According to DFT-r2SCAN, Ru<sub>2</sub>TaSi in I4/mmm has a maximum plasma frequency of 6.85 eV.